Simulation summary

Crystal  Space group  Method  V/N [Å^3/atom]
Hf3NiSb2Zr3  No. 189  r2SCAN  20.9
AlIrCl6  C2  r2SCAN+rVV10  22.0
Ga3Hf2Ni  No. 8  r2SCAN  16.1
BiNa2NpSe4  No. 10  r2SCAN+rVV10  26.6
perovskite-type copper(II) tantalate  No. 47  r2SCAN+U  11.8
Sr4Ir  Fdd2  r2SCAN  44.6
La2Au2Zn  C2/m  r2SCAN  25.0
AlN3Sr3  No. 176  r2SCAN  19.2